Computed values

Formula  Symmetry  Case  Method  Result
Hf2PdSi2  Immm  at 3 GPa  r2SCAN meta-GGA  lattice parameter a 3.771 Å; b 5.341 Å; lattice parameter c 8.043 Å; density 10.65 g/cc; mean distance to the closest neighbouring atom 2.519 Å; minimum first-shell coordination distance d_min of Si 2.334 Å
InGaTe5  Cmc21, #36  -  DFT-LDA  effective mass of electrons 0.19 m0
PtAu  P4/nmm, #129  -  r2SCAN meta-GGA  atomic volume 16.4 A^3/atom
MgCN2  R-3m, #166  +1.5% shear deformation between [11-20] and [1-100]  PBE0  computed energy gap 5.90 eV